DFT results

DFT (r2SCAN) gives Sm<sub>3</sub>Co<sub>2</sub>Ge<sub>3</sub> (space group Cmcm) a formation enthalpy of -0.69 eV per atom.
DFT (r2SCAN) predicts that Na<sub>2</sub>ZrGe<sub>2</sub>O<sub>7</sub> (space group P-1) has a formation enthalpy of -2.38 eV per atom.
DFT (r2SCAN) gives Zr2ZnC (space group P63/mmc) a formation enthalpy of -0.58 eV per atom.
DFT (r2SCAN) predicts that Sr<sub>2</sub>ZnTeO<sub>6</sub> (space group C2/m) has a formation enthalpy of -2.23 eV per atom.
DFT (r2SCAN) predicts that InSbS4 (space group I-4) has a formation enthalpy of -0.34 eV per atom.
r2SCAN+U predicts that Mn2(PO4)3 (space group R-3) has a formation enthalpy of -2.07 eV per atom.
DFT (r2SCAN) gives Cu3Au-type PdCu<sub>3</sub> a formation enthalpy of -0.10 eV per atom.
DFT (r2SCAN) gives Y<sub>6</sub>As<sub>5</sub>Te (space group C2/m) a formation enthalpy of -1.81 eV per atom.
r2SCAN+rVV10 predicts that TiF (space group R-3m) has a formation enthalpy of -2.52 eV per atom.
HSE06+D3 gives ordered CdTe<sub>0.8</sub>S<sub>0.2</sub> (space group R3m) a formation enthalpy of -0.49 eV per atom.
DFT (r2SCAN) gives ZrFe<sub>5</sub>Si<sub>3</sub> (space group P4/mmm) a formation enthalpy of -0.40 eV per atom.
DFT (r2SCAN) predicts that Zr<sub>2</sub>Ir (space group I4/mcm) has a formation enthalpy of -0.73 eV per atom.
r2SCAN+U gives HfV<sub>2</sub>O<sub>6</sub> (space group P4<sub>2</sub>/mnm) a formation enthalpy of -2.89 eV per atom.
DFT (r2SCAN) predicts that ordered Mg<sub>0.25</sub>Cd<sub>0.75</sub>S (space group P-43m) has a formation enthalpy of -1.02 eV per atom.
DFT (r2SCAN) predicts that ordered Sn<sub>0.5</sub>Ge<sub>0.5</sub>O<sub>2</sub> (space group Cmmm) has a formation enthalpy of -1.79 eV per atom.
DFT (r2SCAN) predicts that K2Ta3Cl9 (space group C2/m) has a formation enthalpy of -1.75 eV per atom.
DFT (r2SCAN) gives Ti<sub>5</sub>TaC<sub>6</sub> (space group C2/m) a formation enthalpy of -0.98 eV per atom.
r2SCAN+U predicts that SrMo<sub>2</sub>O<sub>4</sub> (space group I4<sub>1</sub>/amd) has a formation enthalpy of -2.30 eV per atom.
DFT (r2SCAN) predicts that Sc<sub>2</sub>SnSb (space group R-3m) has a formation enthalpy of -0.78 eV per atom.
DFT (r2SCAN) gives La<sub>2</sub>TiN<sub>3</sub> (space group Cmcm) a formation enthalpy of -1.51 eV per atom.
r2SCAN+U predicts that Mn<sub>3</sub>GeO<sub>6</sub> (space group R3) has a formation enthalpy of -1.99 eV per atom.
hybrid DFT (HSE06) gives GaPSe<sub>2</sub>S<sub>2</sub> (space group P2<sub>1</sub>/c) a formation enthalpy of -0.44 eV per atom.
DFT (r2SCAN) predicts that palladium has a formation enthalpy of 0.00 eV per atom.
r2SCAN+rVV10 gives half-Heusler LiMgP a formation enthalpy of -0.89 eV per atom.